Computed values

Compound	Space group	System	Method	Remark	Result
(11-20) Ni1 O6 Y2 Zn1 surface	R-3, No. 148	5.4 Å slab	r2SCAN	-	EA 5.7 eV
VRh8	-	(100) film, about 8 Å thick ({110} on the underlying cubic axes)	LDA	-	average DOS within approximately ±0.2 eV of the Fermi level 1.217 states/eV per atom
Y6ScAlN8	R-3m	neutral Y vacancy (site 3 of 3), 48-atom cell, from the pure elements	PBEsol	doubtful	formation energy 8.6 eV
chalcopyrite-type CuPN$_2$	-	Mo$_\text{P}$ defect, 10% Mo doping	r2SCAN	-	total magnetization of the cell 1 μ_B
TaSi	P213	(001) surface, 10.0 Å film	LDA (VWN)	doubtful: it includes the strain energy of another functional's geometry	E$_{surf}$ 2.5 J/m²
C1 Ni3	R-3c, No. 167	Cl$_\text{C}$ defect, substitution level 1/8	r2SCAN	doubtful: the average over energy may be far from the value at the Fermi level itself, and can even change the other way	average DOS within approximately ±0.4 eV of the Fermi level 0.595 states/eV per atom
Rb2K2CdP2	R-3m	-	r2SCAN	-	CBM effective mass 0.28 m0
NaCl-type ScS	-	-	PBEsol	-	Poisson's ratio (Voigt–Reuss–Hill average) 0.277; longitudinal acoustic velocity (polycrystalline average) 7.091 km s⁻¹; polycrystalline transverse sound velocity 3.937 km s⁻¹; θ$_D$ from elastic constants 506.7 K
ordered TiPdAuIn$_{0.5}$Al$_{0.5}$	P-4m2, No. 115	neutral Au$_\text{Ti}$ defect (8-fold site), 32-atom supercell	PBEsol	doubtful: the average over energy may be far from the value at the Fermi level itself, and can even change the other way	average DOS within approximately ±0.4 eV of the Fermi level 0.589 states/eV per atom
WCrO4	Cmmm	(010) surface, 10.0 Å film	HSE03	not the ground state	calculated energy gap 0.0 eV
Al1 N8 Sc4 Y3	P2, No. 3	neutral Al$_\text{Sc}$ defect (site 4 of 4), 32-atom supercell	GW (G0W0 from r2SCAN)	-	calculated largest gap near E$_F$ 1.117 eV; calculated HOMO-LUMO energy gap ΔE$_{HL}$ 1.117 eV
C3 Hf2 Zr1	P-3m1, No. 164	Nb$_\text{Zr}$ defect, 12.5% Nb doping	r2SCAN	-	average DOS within approximately ±0.4 eV of the Fermi level 0.142 states/eV per atom
Ni4 Ti3	R-3, No. 148	Lu$_\text{Ti}$ defect, substitution level 1/12	r2SCAN	-	substitution energy E$_{sub}$ 0.3 eV
(1 0 0) Al5 As6 In1 surface	C2, No. 5	18.3 Å slab	HSE06	-	ionisation energy 5.7 eV
Ni6BSn2	Fm-3m	neutral B-on-Ni antisite, 36-atom cell	optB86b-vdW	-	average DOS within approximately ±0.4 eV of the Fermi level 0.568 states/eV per atom
(0 1 0) Pb3 Se1 Te2 surface	C2/c, No. 15	13.4 Å slab	mBEEF	doubtful: it includes the strain energy of another functional's geometry	E$_{surf}$ 0.2 J/m²
V2Pd2C	R-3m	-	r2SCAN	-	average DOS within approximately ±0.4 eV of the Fermi level 0.857 states/eV per atom
RuNbO4	P-421m	(100) surface, 9.6 Å film	PBEsol	-	average DOS within approximately ±0.2 eV of the Fermi level 0.383 states/eV per atom
Ba1 P3 Zn3	Pm-3n, No. 223	In$_\text{Zn}$ defect, substitution level 1/12	r2SCAN	-	substitution energy E$_{sub}$ 0.3 eV
(1 0 0) Al2 Ba1 S4 surface	I422, No. 97	7.7 Å slab	r2SCAN+D4	-	ionisation energy 6.5 eV
ordered GaP$_{0.25}$As$_{0.75}$	P-4m2, No. 115	S$_\text{P}$ defect, substitution level 1/4	PBEsol	-	substitution energy E$_{sub}$ 0.3 eV
L12 MnPt$_3$	-	Sn$_\text{Pt}$ defect, substitution level 1/24	PBEsol+DMFT	-	largest long-lived d-shell local moment in the paramagnetic state 3.970 μ_B; highest instantaneous on-site magnetic moment of the d electrons 4.074 μ_B
MgBi2O6	P42/mnm	As substituting for Bi, 1 in 8	r2SCAN	-	length of lattice vector a 4.799 angstrom; unit-cell edge length c 9.614 angstrom; average distance from the dopant site to its 6 nearest neighbors 1.884 angstrom; ΔV/V (per-atom volumes) -3.257 %
BaSi2	P4332	Cd substituting for Si, 6.25% Cd	LDA	-	calculated HOMO-LUMO energy gap ΔE$_{HL}$ 0.000 eV